r²SCAN+U gives NaV₄O₈ (Cm, no. 8) a net magnetic moment μ of 0.38 μ_B/atom.
vdW-DF-cx gives NaZnBi (F4̄3m, no. 216) a net magnetic moment μ of 0.00 μ_B/atom.
DFT (PBEsol) predicts that HfTi₂Co₄Sn₂Sb (Imm2, no. 44) (remark: the magnetic order is undecided) has a net magnetic moment μ of 0.10 μ_B/atom.
r2SCAN meta-GGA predicts that Fe₃VO₆ (Pna2₁, no. 33) has a net magnetic moment μ of 0.30 μ_B/atom.
r2SCAN meta-GGA gives CaZn2CoTe4 (P3m1) (remark: the magnetic order is undecided) a net magnetic moment μ of 0.23 μ_B/atom.
r²SCAN+rVV10 predicts that HfZrSnO₅ (P2₁/c, no. 14) has a net magnetic moment μ of 0.00 μ_B/atom.
r²SCANh predicts that BiNbReO₆ (R3, no. 146) has a net magnetic moment μ of 0.00 μ_B/atom.
r²SCAN+U gives MnZrO₃ (R3c, no. 161) a net magnetic moment μ of 0.00 μ_B/atom.
r2SCAN meta-GGA predicts that Sr₅GeP₂ (P2₁/c, no. 14) has a net magnetic moment μ of 0.00 μ_B/atom.
r²SCAN+U gives CeTm2O4 (Pnma) (remark: 4f moments left out; the magnetic order is undecided) a net magnetic moment μ of 0.00 μ_B/atom.
r2SCAN meta-GGA predicts that CuInO (Pc) has a net magnetic moment μ of 0.00 μ_B/atom.
r2SCAN meta-GGA gives BaO (R-3) a net magnetic moment μ of 0.00 μ_B/atom.
DFT (PBEsol) gives Cs₅Rb₁₉Te₁₂ (P6̄2m, no. 189) a net magnetic moment μ of 0.00 μ_B/atom.
r²SCAN+rVV10 predicts that ZnGaSi₂P₄ (R3̄m, no. 166) has a net magnetic moment μ of 0.00 μ_B/atom.
r²SCAN+rVV10 predicts that YMg2O2(PO4) (P-1) has a net magnetic moment μ of 0.00 μ_B/atom.
r²SCAN+rVV10 predicts that Bi2O2(SO4) (C2/c) has a net magnetic moment μ of 0.00 μ_B/atom.
r²SCAN+rVV10 predicts that PtSn₃O₅ (P2/c, no. 13) has a net magnetic moment μ of 0.00 μ_B/atom.
r2SCAN meta-GGA gives CrTaN₂ (R3̄m, no. 166) a net magnetic moment μ of 0.00 μ_B/atom.
r²SCAN+rVV10 gives alpha-BeSO₄ a net magnetic moment μ of 0.00 μ_B/atom.
HSE06 hybrid DFT predicts that SrLa₂MnO₆ (Cmcm, no. 63) has a net magnetic moment μ of 0.00 μ_B/atom.
r²SCAN+U predicts that KCo(CO₃)₂ (R3̄, no. 148) has a net magnetic moment μ of 0.00 μ_B/atom.
r2SCAN meta-GGA predicts that Fe₄NiRh (P4/mmm, no. 123) has a net magnetic moment μ of 2.27 μ_B/atom.
DFT (PBEsol) predicts that Sc₂Co₃Si (P6₃/mmc, no. 194) has a net magnetic moment μ of 0.00 μ_B/atom.
r²SCAN+rVV10 gives SnNb₂O₇ (P2₁/c, no. 14) a net magnetic moment μ of 0.00 μ_B/atom.
r²SCAN+U gives Fe11Ti4O24 (Cc) a net magnetic moment μ of 0.87 μ_B/atom.
r²SCAN+U predicts that Cu5Cr2TiO8 (C2/m) (remark: the magnetic order is undecided) has a net magnetic moment μ of 0.00 μ_B/atom.
r²SCAN+rVV10 gives InAlTe2 (R3m) a net magnetic moment μ of 0.00 μ_B/atom.
r²SCAN+rVV10 gives Mn₂NbGa (Fm3̄m, no. 225) a net magnetic moment μ of 1.37 μ_B/atom.
r2SCAN meta-GGA gives Mn₃InAl₅ (P4/nmm, no. 129) a net magnetic moment μ of 0.00 μ_B/atom.
revTPSS predicts that MnNi₆Be₃Si₂ (P4/nmm, no. 129) (remark: the magnetic order is undecided) has a net magnetic moment μ of 0.36 μ_B/atom.
r²SCAN+rVV10 predicts that FeCN3H6S2 (P-1) has a net magnetic moment μ of 0.00 μ_B/atom.
r2SCAN meta-GGA predicts that Sc₃Nb₂Fe₈Zn₂ (I4̄, no. 82) has a net magnetic moment μ of 0.89 μ_B/atom.